Calculated properties

Q: What does DFT-PBE give for a substitutional Ga impurity at the Si site (GaSi) in SiC [I-4m2, no. 119] (biaxial ε∥ = -1.2% on (001), doping level 1/16)?
A: The substitution energy is 2.62 eV.

Measurements on In (I4/mmm) find a vacancy formation energy of 0.49 eV.
Task: estimate the DFT-r2SCAN result for a neutral In vacancy (VIn) in In [R-3m, no. 166] (27-atom simulation cell, with respect to the elemental phases).
Answer: formation energy 0.03 eV

Task: estimate the PBE+D3(BJ) result for a sheet of MoSTe [P63mc] (2 layers) (remark: doubtful).
Answer: work function 3.28 eV

Task: estimate the DFT-PBE result for BaPd2SbBi [Pmm2, no. 25].
Answer: formation energy -0.72 eV/atom